[r2SCAN] N-covered fcc Cu(110), 7.4 N atoms nm⁻², random deposition followed by annealing, sample-averaged (N = 2), 108 Å² surface area per cell: mean Cu–N bond distance across the interface between added atoms and substrate = 1.90 Å